Calculated properties

the Sc₅IrZn₄ (101) surface (P4/mmm) (d_slab = 12.8 Å) was studied in r²SCAN+rVV10, where its density of states within about 0.2 eV of the Fermi energy equals 0.703 states/eV per atom.
the Sr₅Ca₂ (010) surface (C2/m) (d_slab = 8.7 Å) was studied in HSE06 hybrid DFT, where its density of states within about 0.2 eV of the Fermi energy equals 1.002 states/eV per atom.
RuCo₂CuAl₄ (I4/mmm) was studied in PBEsol+SOC, where its density of states within about 0.2 eV of the Fermi energy equals 0.386 states/eV per atom.
the Hf₂NbVN₄ (010) surface (Cm) (d_slab = 4.7 Å) was studied in r2SCAN meta-GGA, where its density of states within about 0.2 eV of the Fermi energy equals 0.489 states/eV per atom.
Within optB88-vdW, the (100) surface of Ag4ZnIn2 (C2/m) (11.6 Å film) (remark: doubtful) is found to have a density of states within about 0.2 eV of the Fermi energy of 0.434 states/eV per atom.
the Hf₂Zr₂C₃ (001) surface (P1̄) (d_slab = 5.6 Å) was studied in DFT (PBEsol), where its density of states within about 0.2 eV of the Fermi energy equals 0.837 states/eV per atom.
Within BEEF-vdW, ScPd2Cu (I4/mmm) is found to have a density of states within about 0.2 eV of the Fermi energy of 0.323 states/eV per atom and a ⟨vF⟩ of 6.479 10⁵ m/s.
TiNbAu (P4/nmm) was studied in DFT (PBEsol), where its density of states within about 0.2 eV of the Fermi energy equals 0.916 states/eV per atom, its G_VRH equals 56.42 GPa, its modulus of elasticity (Hill average) equals 152.1 GPa, its C11 equals 226.3 GPa, its C12 equals 128.5 GPa and its C13 equals 136.7 GPa.
Within HSE06 hybrid DFT, a (101)-oriented film of ZrCo₂Ni₄ (~11 Å thick, indexed on the ordered crystal's axes, outermost Ni replaced by Au) is found to have a density of states within about 0.2 eV of the Fermi energy of 0.368 states/eV per atom, a degree of spin polarisation around EF of -7.72 % and a max. atomic spin moment ms of 2.181 Bohr magnetons.
Within r²SCAN+SOC, the Pd₂Ag₇ (101̄0) surface (P3̄1m) (d_slab = 17.0 Å) is found to have a density of states within about 0.2 eV of the Fermi energy of 0.291 states/eV per atom.
Within DFT (PBEsol), the (10-10) surface of Hf6ZnSn2 (P-62m) (6.6 Å film) is found to have a density of states within about 0.2 eV of the Fermi energy of 1.527 states/eV per atom.
Within optB88-vdW, an atomically thin sheet of HfTa₂Se₆ (C2/m) (N = 2 layers) is found to have a density of states within about 0.2 eV of the Fermi energy of 0.514 states/eV per atom.
the HfAlC₂ (110) surface (P4/mmm) (d_slab = 11.3 Å) was studied in MGGAC, where its density of states within about 0.2 eV of the Fermi energy equals 0.580 states/eV per atom.
Mg₃Au₂Zn₄ (C2/m) was studied in N12, where its density of states within about 0.2 eV of the Fermi energy equals 0.321 states/eV per atom.
Within HSEsol, SrAg5In (I-4m2) is found to have a density of states within about 0.2 eV of the Fermi energy of 0.332 states/eV per atom.
Within HSE06 hybrid DFT, the (110) surface of VPd2Ag (P4/mmm) (3.9 Å film) is found to have a density of states within about 0.2 eV of the Fermi energy of 0.508 states/eV per atom, a degree of spin polarisation around EF of 14.99 % and a max. atomic spin moment ms of 2.403 Bohr magnetons.
A (110)-oriented film of BaPdGa (~10 Å thick, indexed on the ordered crystal's axes, outermost Ba replaced by Ca) was studied in r2SCAN meta-GGA, where its density of states within about 0.2 eV of the Fermi energy equals 0.597 states/eV per atom.
Within r²SCAN+rVV10+SOC, the BaPt₂Sb₂ (110) surface (C2/m) (d_slab = 14.3 Å) is found to have a density of states within about 0.2 eV of the Fermi energy of 0.459 states/eV per atom.
Within r2SCAN meta-GGA, Sr₂PdAg (Fm3̄m) is found to have a density of states within about 0.2 eV of the Fermi energy of 0.503 states/eV per atom and a ⟨vF⟩ of 6.431 10⁵ m/s.
Rh₂Au₃Zn₄ (P3̄m1) was studied in DFT (PBEsol), where its density of states within about 0.2 eV of the Fermi energy equals 0.251 states/eV per atom, its G_VRH equals 52.86 GPa, its modulus of elasticity (Hill average) equals 143.7 GPa, its C11 equals 272.9 GPa, its C12 equals 141.3 GPa and its C13 equals 118.3 GPa.
ZrTiAg (I4mm) was studied in DFT-LDA, where its density of states within about 0.2 eV of the Fermi energy equals 0.776 states/eV per atom and its ⟨vF⟩ equals 3.162 10⁵ m/s.
Within r2SCAN meta-GGA, the Pt₆Ga₈Si (0001) surface (R3̄) (d_slab = 10.5 Å) is found to have a density of states within about 0.2 eV of the Fermi energy of 0.285 states/eV per atom.
Within WC, the PtFeO₂ (112̄0) surface (R3̄m) (d_slab = 6.9 Å) is found to have a density of states within about 0.2 eV of the Fermi energy of 0.883 states/eV per atom, a degree of spin polarisation around EF of -10.32 % and a max. atomic spin moment ms of 3.441 Bohr magnetons.
Within HSE06 hybrid DFT, the Ca₂W₂N₅ (001) surface (C2/m) (d_slab = 22.8 Å) is found to have a density of states within about 0.2 eV of the Fermi energy of 0.172 states/eV per atom.